First-principles data

PBE0-D3(BJ)//ωB97X-D3(BJ) predicts that gaseous Zr(NMe2)(OH) (name: (dimethylamido)(hydroxo)zirconium) (remark: a ground state's spin is unsure) has a triplet energy relative to the singlet (without ZPE) of -0.03 eV.
B2GP-PLYP-D3(BJ)//ωB97X-D3(BJ) gives gaseous Nb(OEt)3 (name: triethoxoniobium) a triplet energy relative to the singlet (without ZPE) of 0.36 eV.
B2GP-PLYP-D3(BJ)//ωB97X-D3(BJ) gives gaseous WO2Me⁻ (singlet, anion of: methyldioxotungsten) a triplet energy relative to the singlet (without ZPE) of 0.43 eV.
ωB97M-V//ωB97X-D3(BJ) predicts that gaseous LaBr (name: lanthanum monobromide) (remark: a ground state's spin is unsure; spin-contaminated) has a triplet energy relative to the singlet (without ZPE) of 0.16 eV.
r2SCAN-D4//ωB97X-D3(BJ) gives gaseous MoCp2Cl⁺ (singlet, cation of: chlorobis(cyclopentadienyl)molybdenum) (remark: a ground state's spin is unsure) a triplet energy relative to the singlet (without ZPE) of -0.02 eV.
r2SCAN-D4//ωB97X-D3(BJ) predicts that gaseous LaF2⁻ (singlet, anion of: lanthanum difluoride) (remark: the ion may have a lower form) has a triplet energy relative to the singlet (without ZPE) of 0.18 eV.
B2GP-PLYP-D3(BJ)//ωB97X-D3(BJ) predicts that gaseous CuO⁻ (singlet, anion of: copper monoxide) has a triplet energy relative to the singlet (without ZPE) of 0.83 eV.
PBE0-D3(BJ)//ωB97X-D3(BJ) gives gaseous VI4⁺ (singlet, cation of: vanadium tetraiodide) a triplet energy relative to the singlet (without ZPE) of 0.55 eV.
PBE0-D3(BJ)//ωB97X-D3(BJ) gives gaseous Pd(OAc)⁺ (singlet, cation of: (acetato)palladium) a triplet energy relative to the singlet (without ZPE) of 0.35 eV.
B2GP-PLYP-D3(BJ)//ωB97X-D3(BJ) gives gaseous RhCl2(NH2) (name: amidodichlororhodium) (remark: a ground state's spin is unsure) a triplet energy relative to the singlet (without ZPE) of 0.29 eV.
r2SCAN-D4//ωB97X-D3(BJ) gives gaseous TaOCl (name: chlorooxotantalum) (remark: a ground state's spin is unsure; lacks the spin-orbit correction) a triplet energy relative to the singlet (without ZPE) of -0.01 eV.
r2SCAN-D4//ωB97X-D3(BJ) predicts that gaseous IrO2F2⁺ (singlet, cation of: difluorodioxoiridium) has a triplet energy relative to the singlet (without ZPE) of 0.29 eV.
B2GP-PLYP-D3(BJ)//ωB97X-D3(BJ) gives gaseous RuF2(CO)2 (name: dicarbonyldifluororuthenium) (remark: a ground state's spin is unsure) a triplet energy relative to the singlet (without ZPE) of 0.51 eV.
r2SCAN-D4//ωB97X-D3(BJ) predicts that gaseous TeOCl⁻ (singlet, anion of: chlorooxotellurium) (remark: a ground state's spin is unsure) has a triplet energy relative to the singlet (without ZPE) of -0.05 eV.
r2SCAN-D4//ωB97X-D3(BJ) gives gaseous IrClBr3⁺ (singlet, cation of: tribromochloroiridium) a triplet energy relative to the singlet (without ZPE) of 0.42 eV.
PBE0-D3(BJ)//ωB97X-D3(BJ) gives gaseous MoO2(NMe2)⁻ (singlet, anion of: (dimethylamido)dioxomolybdenum) a triplet energy relative to the singlet (without ZPE) of 0.18 eV.
ωB97M-V//ωB97X-D3(BJ) predicts that gaseous MoCpCl(CO)2 (name: dicarbonylchloro(cyclopentadienyl)molybdenum) (remark: a ground state's spin is unsure) has a triplet energy relative to the singlet (without ZPE) of 0.06 eV.
PBE0-D3(BJ)//ωB97X-D3(BJ) gives gaseous Ru(NH2)3⁻ (singlet, anion of: triamidoruthenium) a triplet energy relative to the singlet (without ZPE) of 0.63 eV.
r2SCAN-D4//ωB97X-D3(BJ) gives gaseous WHCl4⁺ (singlet, cation of: tetrachlorohydridotungsten) a triplet energy relative to the singlet (without ZPE) of 0.98 eV.
r2SCAN-D4//ωB97X-D3(BJ) predicts that gaseous MoCp(allyl)(CO) (name: (allyl)(carbonyl)(cyclopentadienyl)molybdenum) (remark: a ground state's spin is unsure) has a triplet energy relative to the singlet (without ZPE) of 0.11 eV.
ωB97M-V//ωB97X-D3(BJ) predicts that gaseous MoCpH(CO) (name: carbonyl(cyclopentadienyl)hydridomolybdenum) has a triplet energy relative to the singlet (without ZPE) of 0.17 eV and an electronic energy of the S = 2 state with respect to the S = 0 state of 0.21 eV.
ωB97M-V//ωB97X-D3(BJ) gives gaseous HfCl2Br⁻ (singlet, anion of: bromodichlorohafnium) a triplet energy relative to the singlet (without ZPE) of 0.48 eV.
r2SCAN-D4//ωB97X-D3(BJ) predicts that gaseous Hf(EtCp)⁺ (singlet, cation of: (ethylcyclopentadienyl)hafnium) (remark: a ground state's spin is unsure) has a triplet energy relative to the singlet (without ZPE) of -0.08 eV.
ωB97M-V//ωB97X-D3(BJ) predicts that gaseous Te(NMe2)⁺ (singlet, cation of: (dimethylamido)tellurium) (remark: spin-contaminated) has a triplet energy relative to the singlet (without ZPE) of 0.15 eV.